Crystal & Space group & Case & Method & Remark & Result \\
\hline
MoW3Ge2Si6 & Pm & neutral silicon vacancy (VSi) (next to 1 Mo, 5 Si and 4 W), 24 atoms/cell & TPSS & - & density of electronic states g(E) within roughly 0.4 eV on either side of the Fermi level 0.377 states/eV per atom \\
Pt2Co4TaTi & Pmm2 & neutral cobalt vacancy (VCo) (site 1 of 4), 32 atoms/cell & PBEsol & - & density of electronic states g(E) within roughly 0.4 eV on either side of the Fermi level 0.823 states/eV per atom; spin polarization near EF -40.99 %; total magnetic moment per cell 8.459 Bohr magnetons; largest local spin magnetic moment μ_spin 1.141 Bohr magnetons \\
MgCu4Sn-type Ni4YMg & - & neutral magnesium vacancy (VMg), 24 atoms/cell & r2SCAN+rVV10 & - & density of electronic states g(E) within roughly 0.4 eV on either side of the Fermi level 0.827 states/eV per atom \\
MgLa2FeSeS5 & P1 & - & PBEsol & - & density of electronic states g(E) within roughly 0.4 eV on either side of the Fermi level 0.468 states/eV per atom; spin polarization near EF -63.64 %; largest local spin magnetic moment μ_spin 1.386 Bohr magnetons; mixing energy relative to MgLa2FeS6 and MgLa2FeSe6 in the R-3 structure 0.815 meV per atom \\
SnAg4Ca2Ge3 & Amm2 & - & MS-PBEl & - & density of electronic states g(E) within roughly 0.4 eV on either side of the Fermi level 0.330 states/eV per atom \\
TaNb3As2P2 & C2 & - & rev-vdW-DF2 & - & density of electronic states g(E) within roughly 0.4 eV on either side of the Fermi level 0.262 states/eV per atom \\
Hf4NiSi & P4/mcc & Cu substituting for Ni, 1 in 4 & HSE06 & - & density of electronic states g(E) within roughly 0.4 eV on either side of the Fermi level 0.713 states/eV per atom \\
RhZrHf2 & P4/mmm & neutral zirconium self-interstitial (Zr_i), 32 atoms/cell & PBEsol & - & density of electronic states g(E) within roughly 0.4 eV on either side of the Fermi level 0.935 states/eV per atom \\
MoAs (molybdenum monoarsenide) & P-6m2 & - & PBEsol & - & density of electronic states g(E) within roughly 0.4 eV on either side of the Fermi level 0.465 states/eV per atom \\
TiSe2 & P63/mmc & - & rev-vdW-DF2 & - & density of electronic states g(E) within roughly 0.4 eV on either side of the Fermi level 0.504 states/eV per atom \\
Rh7Mg4As6 & Im-3m & manganese at the magnesium position (MnMg), substituted fraction x = 1/8 & AM05 & - & density of electronic states g(E) within roughly 0.4 eV on either side of the Fermi level 0.369 states/eV per atom; spin polarization near EF -2.15 %; total magnetic moment per cell 4.236 Bohr magnetons; largest local spin magnetic moment μ_spin 3.962 Bohr magnetons \\
VTiW2O8 & P2/m & neutral oxygen vacancy (Vac_O) (next to 2 V and 1 W), 24 atoms/cell & OFR2 & not the ground state & density of electronic states g(E) within roughly 0.4 eV on either side of the Fermi level 0.392 states/eV per atom; spin polarization near EF 17.25 %; total magnetic moment per cell 5.557 Bohr magnetons; largest local spin magnetic moment μ_spin 1.978 Bohr magnetons \\